Mg2ZnCd3Se3Te3 (Cm)
functional: HSE06
calculated band gap: 1.50 eV

titanium mononitride (TiN) (No. 187)
functional: PBEsol+DMFT
calculated band gap: 0.00 eV
measured: TiN (phase not stated): band gap 0 eV (metallic, no gap)

Na₂LiI₃Br₆ (No. 12)
functional: HSE06
calculated band gap: 2.24 eV

PbGe3 (I-42d), on the lattice of SnGe3
functional: v2-sregTM
calculated band gap: 0.00 eV

ordered Mg₀.₁₂₅Zn₀.₈₇₅O (No. 156), +1.5% biaxial strain in the (0001) plane
functional: MGGAC
calculated band gap: 1.65 eV

Hf2GaC (R-3m), +1.5% uniaxial strain along [11-20]
functional: HISS
calculated band gap: 0.00 eV

BaSbAsO₆ (No. 149), at 4 GPa
functional: HSE06
calculated band gap: 5.28 eV

NiAs-type niobium monosulfide, -1.5% biaxial strain in the (10-10) plane
functional: HSE06
calculated band gap: 0.00 eV

aluminum tetraoxycarbide (Al₄CO₄) (No. 36), -0.5% biaxial strain in the (001) plane
functional: HSE06
calculated band gap: 5.21 eV

Pd₃Ir₃GeSi₂ (No. 174), on the lattice of Pd3Ni3GeSi2
functional: HSE06
calculated band gap: 0.00 eV

Rb4Na2PAs (P-6m2)
functional: HSE06
calculated band gap: 0.71 eV

PtS₂Cl₂ (No. 12)
functional: rev-vdW-DF2
calculated band gap: 0.82 eV

SnGe5P6 (Cm), at 1.5 GPa
functional: LDA+SOC
calculated band gap: 0.00 eV

SiTe2 (Fdd2)
functional: r2SCAN
calculated band gap: 1.46 eV

ordered Sc₀.₂₅In₀.₂₅Ga₀.₅N (No. 12)
functional: HSE06
calculated band gap: 2.65 eV

CaFe2Si2 (Fmmm)
functional: HSEsol
calculated band gap: 0.00 eV